| formula | symmetry | case | method | remark | result |
|---|---|---|---|---|---|
| CoAgRb2Cl6 | Fm-3m | tin at the cobalt position (Sn_{Co}), on 1 of 4 sublattice sites | PBEsol | doubtful: the moment doesn't fit the electron count, so bands are partly filled on this k-mesh | net spin magnetization integrated over the cell 7.832 μ_B; largest atomic spin magnetic moment 2.380 μ_B |
| CuNb2Ti | P4mm | (1 1 0) slab, 9.2 Å thick | PBEsol | - | surface energy per unit area 2.20 J/m^2 |
| CaMgAuAl | C2/m | (001) surface, 7.6 Å film | r2SCAN | - | ⟨dNN⟩ 2.715 Å; z_max − z_min of the slab's atomic positions 6.500 Å; minimum atomic pair distance r_min 2.579 Å |
| lithium niobite (LiNbO2) | - | sodium at the lithium position (Na_{Li}), on 1 of 8 sublattice sites | r2SCAN | - | ΔE_sub 0.89 eV |
| Ta3W3C2N4 | P3m1 | neutral Ta vacancy (site 1 of 3), 48-atom cell | LDA | - | D(E) averaged from about 0.4 eV below to about 0.4 eV above EF 0.223 states/eV per atom |
| InPdZrLi | F-43m | cadmium at the indium position (Cd_{In}), on 1 of 8 sublattice sites | r2SCAN | - | theoretical widest band gap in the vicinity of the Fermi level 0.680 eV; theoretical energy separation between the highest filled and lowest empty states 0.000 eV |
| Cd2Mg2S3Se | Amm2 | - | rSCAN | - | enthalpy of formation -1.19 eV per atom |
| PtSn3S7Te | R3m | neutral sulfur-on-tin antisite (S_{Sn}), calculated in a cell of 24 atoms | r2SCANh+SOC | - | theoretical widest band gap in the vicinity of the Fermi level 1.096 eV; theoretical energy separation between the highest filled and lowest empty states 1.096 eV |